With rev-vdW-DF2, we obtain for HCOOH* → COOH* + H* on Rh(211) already carrying 9.4 × 10¹⁴ CO/cm² (lateral cell area: 1.07 nm²) (remark: this method missed its lab check on clean surfaces' barriers; the barrier may be too high, as the path starts above the reactants' lowest state; any barrier to entering the layer is left out) an apparent activation barrier, referenced to the gas-phase reactant of 0.22 eV.
With r2SCAN ΔSCF on r2SCAN+rVV10 geometries, we obtain for a surface Pt atom (bonded to 9 Pt, and to O of the adsorbate; level with the adsorbate-free surface's top heavy atom; one of 6 alike) beside reacted O3 (split into O2 (on Pt) and O (on Pt)) on pristine Pt(111) (coverage 0.94 × 10¹⁴ cm⁻²) (remark: other products may be lower) an EB(Pt 4f7/2) (EF = 0, calibrated to one experimental line) of 71.19 eV, a Pt 4f7/2 BE shift from the substrate signal of 0.13 eV, a Pt 4f7/2 BE shift from the substrate line (initial-state part only) of 0.00 eV and a final-state term of ΔEB(Pt 4f7/2) relative to the substrate peak of 0.13 eV.
With r2SCAN+rVV10, we obtain for a single Ti atom adsorbed on Cu(100) at a biaxial strain of −1.5% a nearest-neighbour distance to Cu at the preferred adsorption site of 2.52 angstrom, a zad − z_top(clean) at the lowest-energy site of 1.81 angstrom, a Bader charge at the most stable site of 0.95 e and an absolute value of the Hirshfeld-projected spin moment on the adatom, most stable site of 1.87 μ_B.
Calculations on an adlayer of RuCp on Al/Ru-terminated RuAl(110) (lateral cell area: 1.77 nm²) with rev-vdW-DF2 yield a work function at a coverage of 3.9 per nm² of 3.62 eV and a mean atoms-in-molecules (Bader) net charge per adsorbate at 3.9 per square nanometre of -0.42 e.
Calculations on a palladium atom occupying a silicon lattice site in β-Si₃N₄ (space group P6₃/m, No. 176) (charge -3, spin 1/2, about C1 symmetry, nucleus: N with 3 Si at 1.68 to 2.12 Å and 1 Pd at 2.06 Å, 2.06 Å from the atom with the most spin) with DD-PBE0 on HSE06 geometries yield an isotropic ¹⁴N hfcc of 0.98 MHz, an axial part b of the ¹⁴N hyperfine interaction (A∥ = a_iso + 2b) of 2.11 MHz, a ¹⁴N nuclear quadrupole coupling constant of 1.12 MHz and a net spin within the atom's Voronoi cell of 0.029 electrons.
With r2SCAN+rVV10, we obtain for Sb2 cluster adsorbed on monolayer MoSe₂ (most stable isomer lying flat on the surface) a closest Sb···Sb contact within the cluster of 2.49 angstrom, a shortest bond length to surface Se of 3.63 angstrom, a Bader net charge on the supported cluster (positive = electron-deficient) of 0.06 e, a net spin magnetisation of the cluster by Hirshfeld partitioning of 0.0 μ_B and an adhesion energy of the cluster to the support, without cluster relaxation energy (positive = attractive) of 0.36 eV.
Calculations on thermal atomic layer deposition of ScSi on the Sc/Si-terminated ScSi(010) surface (axes c < a < b) using ScBr₃, followed by SiHCl₃ and then H₂ (doses: 10 Pa for 2 s then 100 Pa for 10 s then 100 Pa for 10 s, with 5 s purges) with a mean-field microkinetic model on r2SCAN+rVV10//rev-vdW-DF2 (worse than guessing on published processes) (remark: this model missed its lab check; depends on steps whose barriers are unknown; the model has no silicide that is richer in Si; some by-products' volatility is assumed; saturation is unsure, as dense layers rebuild the surface; no growth of ScSi; that may be false, as this functional puts deposition too far uphill) yield a net Sc deposition per ALD cycle at 300 °C of 0.0071 atoms/nm².
With LAK on r2SCAN geometries, we obtain for a metal with a share of the trapped electrons at an O vacancy (charge 0) in low-density amorphous InGaZnO₄ (5.53 g/cm³) (remark: such values missed their lab check; a learned potential made the glass; some sites may ionize in a larger cell; some sites include a lasting rearrangement of the glass) a mean abs(C_Q) of ⁷¹Ga for 23 sites with Ga as that atom of 17.2 MHz, a magnitude of the weakest ⁷¹Ga NMR quadrupolar coupling C_Q among 23 such Ga sites of 4.1 MHz, a maximum absolute ⁷¹Ga quadrupolar coupling constant C_Q among 23 sites where that atom is Ga of 28.0 MHz and a site-to-site variation (1σ) in the magnitude of the ⁷¹Ga nuclear quadrupole coupling constant C_Q among 23 gallium sites of 6.0 MHz.
With DFT-r2SCAN, we obtain for Mg diffusion along the Σ5 (210)[001] symmetric tilt grain boundary in fcc Al (remark: this method missed its lab check) a Mg–V pair migration energy along [001] (Al sites) of 0.92 eV, a Mg–V pair migration energy along [12̄0] (Al sites) of 1.05 eV, a migration energy of the Mg interstitial or interstitialcy along [001] of 1.13 eV and a migration energy of the Mg interstitial or interstitialcy along [12̄0] of 1.38 eV.
With DFT-r2SCAN, we obtain for vacancy-assisted yttrium migration in IrAl (space group Pm3̄m, No. 221) (on the Ir sublattice, in a pair with one Ir vacancy) (remark: not checked against measurements; the ideal crystal is unstable in this method; an upper bound; activation energies built on it missed their lab check) an activation energy for migration in three dimensions of 4.32 eV and an E_saddle,max (solute hops) − E_min (solute–vacancy pair) of 1.39 eV.
Calculations on a tin atom occupying an indium lattice site in ordered In₀.₂₅Al₀.₇₅As (space group P4̄3m, No. 215) (ordered alloy, at the chemical-potential limit that minimizes the defect formation energy, μ_Sn = 0 eV and μ_In = -0.63 eV referenced to the elements) with r2SCAN with HSE06 band edges (remark: not checked against measurements) yield an energy of formation for net charge +1 with the electron chemical potential at the VBM of -0.94 eV, an energy of formation for net charge 0 with the electron chemical potential at the VBM of 1.03 eV, an energy of formation for net charge -1 with the electron chemical potential at the VBM of 3.20 eV and a defect formation enthalpy with the Fermi energy at midgap of 0.14 eV.
With B3LYP-D4/C-PCM, we obtain for the intermediate (IM) on the aqueous-phase pathway for Sc–N bond breaking by HF in the Sc(OH)F(H₂O)-NHSc(OH)₂(H₂O) cluster model of ScN (3 further explicit waters, etchant at 1 mol/L, a path on which the metal first binds the new group; at this point: with the bond whole and a new group other than water on the metal) a Sc–N distance to the leaving group of 2.186 angstrom.
With RPBE, we obtain for W replacing Al at the coincidence heterointerface of RuAl(110) and the Si-terminated (111) face of 3C-SiC (1 solute per 1.64 nm², 13:20 surface unit cell match, twist angle 16.1°, SiC strain 0.8% and -1.3%) (remark: not checked against measurements; an idealized interface, with no sites tried inside the SiC) an impurity segregation energy at the most favourable site with respect to a substitutional lattice site in bulk RuAl (negative = exothermic) of 0.11 eV.
With harmonic transition-state theory on optB88-vdW//rev-vdW-DF2, we obtain for the surface reaction MoF₅* → MoF₄* + F* over Si-terminated Mo₃Si(110) with a preadsorbed F density of 14.8 per nm² (lateral cell area: 1.35 nm²) (remark: the same calculation in rev-vdW-DF2 missed its lab check on clean surfaces' barriers; the layer has a lower arrangement that the search missed; the surface itself rearranges; the layer rearranges into a higher form than its reference, and a lower one may exist; may include a further rebuilding of the surface; only an estimate, as no saddle converged; may be too fast, as any rise to the separated fragments isn't counted) a log10 of the probability of reaction per impinging gas molecule at 300 °C, provided the layer does not block it of -12.6.
With DFT-r2SCAN, we obtain for Se at the Σ9 symmetric tilt boundary with GB plane (114) and tilt axis [11̄0] in bcc Mo (substituted for Mo where the boundary is most open, one solute atom per 0.84 nm² of grain boundary) (remark: this method missed its lab check) an E_seg relative to a substitutional site in bulk Mo (negative if bound) of -1.12 eV.
Calculations on an O vacancy near the interface of HfSiO4 on Si(001) (5.6 Å into the amorphous HfSiO4 from interface 1, the upper (001) face of Si against HfSiO4, at a site bonded to 1 Hf + 1 Si) with DFT-HSE06 (remark: one site in one model; one charge is only metastable; not converged with the cell's size; a lower structure may be missing; this method missed its lab check) yield an Et − Ev (+2/0), Si of -0.14 eV, a thermodynamic transition level (+2/0), energy below the conduction band minimum of Si of 1.26 eV, a +2/0 trap level above the valence band edge of amorphous HfSiO₄ of 2.77 eV and a thermodynamic transition level (+2/0), energy below the conduction band minimum of amorphous HfSiO₄ of 3.13 eV.
With r2SCAN+rVV10, we obtain for Hf₀.₂₅Zr₀.₇₅O₂ with the monoclinic P21/c structure and 3.12% cationic substitution by Si (stress-free, Zr₂₄Hf₇SiO₆₄ SQS supercell, one configuration) a mean Z* of Si of 3.91 e, a mean Z* of Zr of 5.26 e, a mean Z* of Hf of 5.22 e and a mean Z* of O of -2.60 e.
With PBE0-D3(BJ)/SMD//B3LYP-D4, we obtain for the hydrolysis of the Si-Si bond in SiH(SiH₃)₂-SiH₃ (a cluster model of silicon) in aqueous solution (extra explicit H2O: 6, medium: pure water, mechanism: associative) (remark: this method missed its lab check) a Gibbs energy of activation at 25 °C taken as the largest increase from the reactants or any preceding minimum of 131.9 kJ/mol and a log10(k_Eyring/s⁻¹) per bond at 25 °C in pure water of -10.3.
Calculations on a C atom (in a molecule with no bond to the surface; bonded to N and 2 C; C-N 1.36 Å, C-C 1.39 to 1.41 Å) of intact adsorbed benzotriazole on (OH + H)/Si(100)-(2×1) (one pair per dimer, all OH on one side of the row) (coverage 0.85 × 10¹⁴ cm⁻²) with r2SCAN ΔSCF on r2SCAN+rVV10 geometries (remark: its lab check passed, but had no case like this; the surface is metastable, as it has a lower form) yield a C 1s binding energy (referenced to the vacuum level of the adsorbate-free surface, calibrated to one measured line) of 291.23 eV.
Calculations on NH₃-mediated Si–Ge bond hydrolysis in SiH₂(OH)–GeH₃ (SiGe cluster model) in water (1 M etchant, 3 more waters treated explicitly, direct channel with no intermediate adduct, distinct from the lowest-lying path found) with ωB97M-V/C-PCM//B3LYP-D4 (remark: this method missed its lab check; ωB97M-V's barriers for Ge and SiGe are far above those from measured etch rates) yield a Gibbs energy of activation at 25 °C taken as the largest increase from the reactants or any preceding minimum of 47.4 kJ/mol.
With LC-ωPBE-D3(BJ)/SMD//B3LYP-D4, we obtain for the aqueous oxidation of the Ge-Sn bond of GeF3-SnH3 (a cluster model of GeSn) by HO2⁻ (3 further explicit waters, etchant at 1 mol/L, multistep oxidation) (remark: this method missed its lab check; the change with temperature is unreliable; another path, with a much lower barrier, may be taken instead; a lower path may exist) a log10 of the per-bond transition state theory rate in s⁻¹ at 80 °C in 1 M etchant of -2.8.
Calculations on the complex formed by a native fluorine interstitial and an oxygen atom occupying a fluorine lattice site in cubic CaF₂ (charge -1, C3v symmetry, atom: the defect's F, with 1 O, 4 Ca and 7 F as neighbours) with DFT-r2SCAN yield a single-atom spring constant k_max along the stiffest direction with all other atoms clamped of 5.97 eV/Å², an intermediate principal value of the onsite force-constant tensor Φii (all other atoms clamped) of 5.90 eV/Å² and an on-site IFC (softest axis, other atoms fixed) of 5.81 eV/Å².
Calculations on a cluster of 5 copper atoms on bare Si₀.₅Ge₀.₅(100) p(2×2) with buckled (asymmetric) dimers (lowest-lying isomer found, unreacted with the support) with DFT-PBEsol (remark: the same calculation in r2SCAN+rVV10 missed its lab check; an atom lies within the surface; includes a change of depth between the clusters; rests on an intact structure that is metastable against reacting with the surface) yield a dissociation energy for loss of one atom as an isolated adatom of 0.69 eV and an energy to split into supported clusters of 3 and 2 atoms of 0.69 eV.
With harmonic transition-state theory on RPBE//rev-vdW-DF2, we obtain for the reaction NiCl2* → NiCl* + Cl* on Al/Ni-terminated NiAl(110) precovered with 5.3 C2H5 per nm² (0.94 nm² cell) (remark: the layer rearranges into a lower form than its reference; the layer has a lower arrangement that the search missed; the saddle has no imaginary mode on a rigid slab; counts from the reactant's rearranged layer; the top may be too high, as its layer is in a higher form than the reactant's) a log₁₀ of the forward rate constant kf (s⁻¹) at 200 °C of 9.5, a log₁₀ of the forward rate constant kf (s⁻¹) at 300 °C of 10.1 and a log₁₀ of the forward rate constant kf (s⁻¹) at 400 °C of 10.5.
Calculations on Cd on In's site at the In core of the 90° Shockley partial in InP (space group F-43m) (Burgers vector 1/6⟨112⟩, line along ⟨110⟩, glide plane (111), core structure: glide set, with the double-period reconstruction, one defect per 16.7 Å of line) with dielectric-dependent r2SCAN hybrid on r2SCAN geometries (remark: the same calculation in r2SCAN missed its lab check in Si; includes the potential of a charged line, which depends on the cell) yield a binding energy of the defect to the dislocation, positive for attraction, Fermi level 64% of the way from VBM to CBM, charge state +1 at the core vs -1 in the bulk of 0.48 eV.
Calculations on the etch step (*Ge)Ge(OH)3 + H2O(g) + NH3(g) → *GeH + Ge(OH)4(g) + NH3(g) (H2O breaking the last Ge-Ge back bond, with NH3 as the proton's relay; once the site has reacted with 2 H2O) on Ge(100)-(2×1):H with one H per dimer atom (1.28 nm² slab model) with r2SCAN+rVV10 (remark: may include the relief of strain in an etched pit) yield a ΔZPE of reaction (isolated reactants to isolated products) of -0.03 eV.
With DD-PBE0 on HSE06 geometries, we obtain for the complex formed by a sulfur atom occupying an oxygen lattice site and an aluminum atom occupying a silicon lattice site in quartz (SiO₂) (space group P3₂21, No. 154) (q = +2, S = 1/2, approximately C1 symmetry) a total spin population on the Al atoms of 0.00 electrons, a total spin population on the O atoms of 0.25 electrons, a total spin population on the S atoms of 0.75 electrons and a total spin population on the Si atoms of 0.00 electrons.
With r2SCAN+rVV10, we obtain for one Cd atom on a free-standing h-BN sheet, one layer thick, with a 21.8° grain boundary built from 5-7 dislocation cores with N-N bonds (remark: not checked against measurements) a ΔE‡ for downward passage through the sheet, relative to the landing site on the upper face of 5.06 eV and a penetration barrier from below, relative to the landing site of 5.01 eV.
Calculations on thermal ALD of CoSi on Co/Si-terminated CoSi(100) from Co(iPr-amd)2, then SiH₂I₂ (doses: 10 Pa for 2 s then 100 Pa for 10 s, with 5 s purges, iPr-amd: N,N'-diisopropylacetamidinate) with a mean-field microkinetic model on optB88-vdW//rev-vdW-DF2 (worse than guessing on published processes) (remark: this model missed its lab check; growth from the precursor alone may be false; the precursor already loosens a ligand as it lands; the model has no sink for the precursor's carbon, so any that stays limits growth; some by-products' volatility is assumed; unlimited, CVD-like growth from an endless supply of gas, off the film's composition, with solid Si3N4 favoured) yield a net Co deposition per ALD cycle at 400 °C of 30 atoms/nm² and a net Si deposition per ALD cycle at 400 °C of 61 atoms/nm².
With harmonic transition-state theory on optB88-vdW//rev-vdW-DF2, we obtain for Ir(CH₂CHCH₂)₃* → Ir(CH₂CHCH₂)₂(CH₂CCH₂)* + H* on Ir(111) already carrying 1.9 × 10¹⁴ CH₂CHCH₂/cm² (lateral cell area: 1.61 nm²) (remark: the same calculation in rev-vdW-DF2 missed its lab check on clean surfaces' barriers; any barrier to entering the layer is left out; may be too fast, as any rise to the separated fragments isn't counted) a log10 of the probability of reaction per impinging gas molecule at 300 °C, provided the layer does not block it of -0.2.
With r2SCAN ΔSCF on r2SCAN+rVV10 geometries, we obtain for a surface Zn atom (bonded to 4 O; 1.3 Å below the adsorbate-free surface's top heavy atom; one of 2 alike) beside intact adsorbed H2O2 on hydroxylated wurtzite ZnO(0001), with 5.6 bridging OH per nm² (coverage 0.92 per nm²) (remark: the slab has an unscreened polarization field; at best metastable, as a reacted form is lower; a bond of the surface opens) a final-state term of ΔEB(Zn 2p3/2) relative to the substrate peak of 0.21 eV.
With DFT-HSE06, we obtain for the complex formed by the hydrogen interstitial and a phosphorus vacancy defect in zinc-blende GaP (charge state +1, total spin 1/2, point group approx. Cs) (remark: this charge is never the stable one) a total spin population on the Ga atoms of 0.63 electrons, a total spin population on the H atoms of 0.11 electrons and a total spin population on the P atoms of 0.26 electrons.